## gas-phase dissociation InBr3(py)⁺ → InBr3⁺ + pyridine, py: pyridine
ωB97M-V//ωB97X-D3(BJ) results
remark: not checked against measurements
0 K dissociation energy: 2.48 eV

## gas-phase dissociation ZnCl(dmae)⁻ → Zn(dmae)⁻ (rearranged) + Cl, dmae: 2-dimethylaminoethoxo
ωB97M-V//ωB97X-D3(BJ) results
remark: not checked against measurements
0 K dissociation energy: 3.66 eV

## the gas-phase dissociation ZrF(OH)⁻ → ZrF⁻ + OH
ωB97M-V//ωB97X-D3(BJ) results
remark: not checked against measurements
0 K dissociation energy: 5.49 eV

## gas-phase dissociation ZnMe(NEt2)⁺ → Zn(NEt2)⁺ + CH3
ωB97M-V//ωB97X-D3(BJ) results
remark: not checked against measurements
0 K dissociation energy: 3.23 eV

## gas-phase dissociation tBuCl⁺ → CH3CCl(CH2)CH3 + H⁺, parent molecule: tert-butyl chloride
ωB97M-V//ωB97X-D3(BJ) results
remark: not checked against measurements; the ion is at best metastable
0 K dissociation energy: 7.44 eV

## F⁺ elimination from MoF4⁺ in vacuum to yield MoF3
ωB97M-V//ωB97X-D3(BJ) results
remark: not checked against measurements
0 K dissociation energy: 12.36 eV

## the gas-phase dissociation LuH3⁻ → LuH2 + H⁻
ωB97M-V//ωB97X-D3(BJ) results
remark: not checked against measurements
0 K dissociation energy: 3.06 eV

## gas-phase dissociation MoCp(OMe)⁻ → Mo(OMe)⁻ + Cp
ωB97M-V//ωB97X-D3(BJ) results
remark: not checked against measurements
0 K dissociation energy: 3.87 eV

## O⁺ elimination from SeOF3⁺ in vacuum to yield SeF3
ωB97M-V//ωB97X-D3(BJ) results
remark: not checked against measurements
0 K dissociation energy: 6.07 eV

## Cl⁺ elimination from MoClBr3⁺ in vacuum to yield MoBr3
ωB97M-V//ωB97X-D3(BJ) results
remark: not checked against measurements
0 K dissociation energy: 7.62 eV

## gas-phase dissociation AlH2(hmds)⁺ → AlH(hmds) + H⁺, hmds: bis(trimethylsilyl)amido
ωB97M-V//ωB97X-D3(BJ) results
remark: not checked against measurements
0 K dissociation energy: 8.97 eV

## O⁻ formation from gas-phase TeOF2⁻ by neutral loss of TeF2
ωB97M-V//ωB97X-D3(BJ) results
remark: not checked against measurements
0 K dissociation energy: 4.84 eV

## gas-phase dissociation ReO2(NMe2)⁺ → ReO(NMe2) + O⁺
ωB97M-V//ωB97X-D3(BJ) results
remark: not checked against measurements
0 K dissociation energy: 12.43 eV

## gas-phase dissociation SnH2(OMe)⁺ → SnH2 + OCH3⁺ (rearranged)
ωB97M-V//ωB97X-D3(BJ) results
remark: not checked against measurements
0 K dissociation energy: 1.99 eV

## formation of Se(NH2)⁻ and Br from the weakly bound fragment complex SeBr(NH2)⁻ in the gas phase
ωB97M-V//ωB97X-D3(BJ) results
remark: not checked against measurements
0 K dissociation energy: 2.55 eV

## gas-phase dissociation TiCl3(SMe)⁻ → TiCl3⁻ + SMe
ωB97M-V//ωB97X-D3(BJ) results
remark: not checked against measurements; unsure, as CCSD(T) disagrees
0 K dissociation energy: 3.11 eV